First-principles data

| crystal | symmetry | system | functional | remark | result |
|---|---|---|---|---|---|
| ordered In₀.₂Ga₀.₈Sb₀.₂P₀.₈ | Cm, monoclinic | - | DFT-PBEsol | - | formation energy from the elements -0.28 eV per atom |
| MgZrRu₄ | F-43m, cubic | in the unit cell of MgZrCo₄ | PET-OMat-S (machine-learned potential) | - | lowest zone-center optical phonon frequency (negative if imaginary) 53.92 cm⁻¹ |
| BaMgSF₂ | P4mm, tetragonal | - | AM05 | - | formation energy from the elements -2.79 eV per atom |
| CB₄Cl₆O | R3m, rhombohedral | - | rVV10 | - | theoretical minimum direct band gap 3.999 eV |
| Sc₂CuGa₃ | P3m1, trigonal | - | vdW-DF2 | - | DOS within ~0.2 eV of EF 0.232 states/eV per atom |
| Fr2NaGaCl5F | I4mm | +3.6% shear strain between [110] and [001] | TASK | - | theoretical VBM–CBM gap 4.92 eV |
| Sc₂ZrAuCu₂Al₃ | Amm2, orthorhombic | - | DFT-r2SCAN | - | room-temperature resistivity 52.8 μΩ cm |
| Ge2Al3GaO8 | P1 | - | DFT-r2SCAN | - | ⟨ε∞⟩ 3.204; zero-frequency electronic refractive index (directional average) 1.790 |
| Ga2Al2B3P7 | I-4m2 | - | DFT-PBEsol | - | vt (polycrystal) 4.668 km/s; elastic Debye temperature θD 608.8 K |
| Ga2In2AlN5 | R-3m | on the lattice of Sc2In2AlN5 | DFT-PBEsol | without LO-TO splitting | highest phonon wavenumber at q = 0 (without LO–TO splitting) 597 cm⁻¹ |
| Al₆PAs₅ | P-4m2, tetragonal | - | DFT-r2SCAN | - | formation energy from the elements -0.65 eV per atom |
| LiAuH₂ | R-3m, rhombohedral | +1.5% [0001] uniaxial strain | DFT-HSE06 | - | theoretical VBM–CBM gap 0.89 eV |
| ordered Cs₀.₅K₀.₅RbTe | P-3m1, trigonal | - | PET-OMAD-S+D3(BJ) (machine-learned potential) | - | formation energy from the elements -1.03 eV per atom |
| 211 MAX phase Zr₂AlC | - | - | PET-OMAD-S (machine-learned potential) | - | volume per atom 16.9 Å³ per atom |
| Nb2VAu9 | P-3m1 | - | PET-OMat-S (machine-learned potential) | - | modulus of rigidity (Hill average) 19.77 GPa; Hill-averaged Young's modulus 56.73 GPa; highest zone-center phonon frequency of the computed cell 178.0 cm⁻¹; VRH Poisson's ratio 0.435; longitudinal wave speed cL in a polycrystal 3.332 km/s; vt (polycrystal) 1.131 km/s |
| RbSiH2 | C2 | - | DFT-HSE06 | - | vt (polycrystal) 1.339 km/s; elastic Debye temperature θD 153.5 K |
| TiAu₃ | Fmmm, orthorhombic | - | HSE03 | - | DOS within ~0.4 eV of EF 0.588 states/eV per atom |
| LaYAg₂ | Fm-3m, cubic | - | DFT-PBEsol | - | elastic stiffness c44 25.25 GPa; Drude ħω_p (rms average over x, y and z) 4.546 eV; ρ0λ averaged over transport directions 11.87 10⁻¹⁶ Ω m²; VRH Poisson's ratio 0.359; longitudinal wave speed cL in a polycrystal 3.531 km/s; vt (polycrystal) 1.656 km/s |
| ZrTiZn | P4/mmm, tetragonal | - | SevenNet-l3i5 (machine-learned potential) | without LO-TO splitting | highest phonon wavenumber at q = 0 (without LO–TO splitting) 214 cm⁻¹ |
| Rh2O3(II)-type Ga₂O₃ | - | - | DFT-PBEsol | - | lowest zone-center optical phonon frequency (negative if imaginary) 135.0 cm⁻¹ |
| K₃CdH₅ | I4/mcm, tetragonal | - | DFT-PBEsol | - | formation energy from the elements -0.20 eV per atom |
| MnCo | Pmma, orthorhombic | (001)-plane biaxial strain: -0.5% | DFT-r2SCAN | - | DOS within ~0.2 eV of EF 0.801 states/eV per atom; mean Fermi velocity ⟨vF⟩ 3.198 10⁵ m/s; strain energy 0.978 meV/atom; half-trace of the in-plane stress tensor (compression negative) -3.380 GPa |
| Ca2HfS4 | I4/mmm | - | AM05 | - | formation energy from the elements -1.63 eV per atom |
| ordered Ga₀.₅Al₀.₅P₀.₇₅As₀.₂₅ | R3m, rhombohedral | - | DFT-r2SCAN | - | volume per atom 21.0 Å³ per atom |